A neutral vacant nickel site (site 3 of 3) in Ni$_5$O$_8$ [#12] (26-atom cell) was studied in PBE0 (remark: not the ground state), where its calculated widest gap near the Fermi level equals 1.780 eV, its calculated gap between filled and empty levels equals 1.780 eV, its net spin moment of the cell equals 4 μB and its largest spin moment on one atom equals 1.679 μB.

A sulfur substitutional on arsenic (site 2 of 5) in Ga$_4$Al$_2$As$_5$Sb [#1] (1 in 10) was studied in DFT (r2SCAN), where its lattice constant a equals 4.092 Å, its lattice constant b equals 6.664 Å, its lattice constant c equals 10.68 Å, its mean distance from the doped site to its 4 nearest neighbours equals 2.510 Å and its change in volume per atom equals 0.173 %.

The (110) surface of NiVO4 [C2/c] (4.5 Å film) was studied in DFT-PBEsol, where its net magnetic moment equals 0.14 μB/atom.

A neutral vacant sulfur site in tavorite-type LiNiSO$_4$F (32-atom cell) was studied in DFT-PBEsol, where its calculated widest gap near the Fermi level equals 0.385 eV and its calculated gap between filled and empty levels equals 0.385 eV.

Within DD-r2SCANH, a bromine substitutional on oxygen in B8 barium oxide (6.25% Br) is found to have a calculated gap between filled and empty levels of 0.000 eV.

Within vdW-DF2, a (10$\bar{1}$0)-oriented surface of Sc$_3$NiAl$_3$Si$_2$ [#189] (22.7 Å film) is found to have a work function of 3.71 eV.

Within DFT (r2SCAN), an indium substitutional on tin (site 4 of 6) in Pd$_6$NiAu$_2$Sn$_6$ [#156] (1 in 18) is found to have a density of states within about 0.4 eV of the Fermi level of 0.389 states/eV per atom.

Rb substituting for Ba (6-fold site) in Ba2Ca2PBiO [I4mm] (1 in 10) was studied in DFT-PBEsol (remark: doubtful), where its substitution energy equals 1.66 eV.

Within mBEEF, a neutral C interstitial in Y4GeBiSe2 [P2/m] (32-atom cell, from the pure elements) (remark: doubtful: it includes the strain energy of another functional's geometry) is found to have a formation energy of 2.08 eV.

A (0001)-oriented surface of Au$_3$Al$_2$ [#166] (10.3 Å film) was studied in DFT-PBEsol, where its work function equals 4.56 eV.

NbTa$_5$W$_3$ [#44] was studied in MACE-MPA-0 (machine-learned potential), where its bulk modulus equals 252 GPa.

CuInGa$_3$ [#11] was studied in PET-OMat-S (machine-learned potential), where its formation energy equals -0.01 eV/atom.

Within rev-vdW-DF2, Ca2Hf2Ge2O9Cl [P1] (far pair) (remark: doubtful: it includes the strain energy of another functional's geometry) is found to have an interaction energy of the pair (negative for attraction) of -2.324 eV.

An atomically thin sheet of TaMo$_2$Se$_6$ [#8] (1 layer) was studied in vdW-DF2, where its calculated band gap equals 0.00 eV.

Within r2SCAN+rVV10+SOC, a sheet of TiSnTaS6 [Cm] (1 layer) is found to have a density of states within about 0.2 eV of the Fermi level of 0.289 states/eV per atom.

A neutral vanadium antisite on the molybdenum site (site 2 of 3) in TaVMo$_6$ [#123] (32-atom cell) was studied in DFT (r2SCAN), where its mean outward shift of the defect site's first shell of neighbours equals -0.008 Å and its largest shift of a host atom equals 0.016 Å.

Within DFT-PBEsol, Pt6Zn8Al [R-3] (remark: without LO-TO splitting) is found to have a highest zone-center phonon frequency of 340 cm-1.

A zirconium substitutional on bismuth in a sheet of MgBi$_2$Te$_4$ (1 in 8) was studied in DFT (r2SCAN) (remark: doubtful), where its net spin moment of the cell equals 1 μB.

Ti$_3$RhCo$_2$Ir$_6$ [#10] was studied in PET-OMat-S (machine-learned potential), where its formation energy equals -0.62 eV/atom.

Ti4Ir2Co [R-3m] was studied in r2SCAN+rVV10, where its net magnetic moment equals 0.15 μB/atom.

Co$_3$Al$_3$Si$_4$ [#229] was studied in hybrid DFT (HSE06), where its density of states within about 0.4 eV of the Fermi level equals 0.223 states/eV per atom.

Within hybrid DFT (HSE06), Sr$_2$Bi$_2$O$_2$S$_3$ [#12] is found to have a calculated smallest direct gap of 2.175 eV.

SrCa2Zn2Ga7 [R-3m] was studied in DFT (r2SCAN), where its formation energy equals -0.40 eV/atom.

A neutral vacant mercury site in AgHg$_2$GaSe$_4$ [#121] (32-atom cell, from the pure elements) was studied in WC (remark: doubtful: it includes the strain energy of another functional's geometry), where its formation energy equals 1.95 eV.

P substituting for Sb in CdSnAsSb [I212121] (12.5% P) was studied in hybrid DFT (HSE06), where its calculated gap between filled and empty levels equals 0.152 eV.

Within DFT (r2SCAN), a (110)-oriented surface of TiVC [#122] (7.3 Å film) (remark: doubtful: the cells may be in different spin or electronic states, so their differences needn't come from the stated change) is found to have a surface energy of 2.99 J/m2.

Within hybrid DFT (HSE06), the (11-20) surface of Cd2In2O5 [R3m] (3.5 Å film) is found to have an ionization energy of 6.56 eV.

Within DFT (LDA), In2AlGaSe6 [P1] (remark: doubtful: it includes the strain energy of another functional's geometry) is found to have an energy of mixing from InGaSe3 and InAlSe3 in the Cc structure of 0.387 meV/atom.

A (10$\bar{1}$0)-oriented surface of IrCo$_4$Pt [#164] (4.5 Å film) was studied in DFT (r2SCAN), where its work function equals 4.74 eV.

Within MACE-MPA-0 (machine-learned potential), a nickel substitutional on iridium in VMnIr$_2$ [#123] (1 in 16) is found to have a substitution energy of 0.54 eV.

The (110) surface of TaNbWMo [P4mm] (6.8 Å film) was studied in TM, where its density of states within about 0.2 eV of the Fermi level equals 1.053 states/eV per atom.

Within DFT (LDA), Al$_2$SiTe [#122] (remark: doubtful) is found to have a mean electron effective mass of 0.33 m_e.